Calculations on the reaction Si-N + H2S → Si-SH + H-N of one molecule with one Si-N bond in hydrogenated amorphous silicon carbonitride (SiCN:H) with 39% H (modelled as Si36N22C28H54) (at one 1.73 Å bond picked as typical, with the attacked Si bonded to 2 N and 2 C, and the leaving N to 1 H and 2 Si at angles of 121° and 123° to the bond, in the product) with r2SCAN+rVV10 (remark: the glass is a bond-switching model; the attacked bond doesn't fully break) yield a Si–N distance (attacked atom to leaving atom) of 2.09 angstrom, a distance from the molecule-derived S to the attacked Si site of 2.22 angstrom, a S(molecule)–H(transferred) distance of 2.76 angstrom and a N···H distance (leaving atom to transferred atom) of 1.03 angstrom.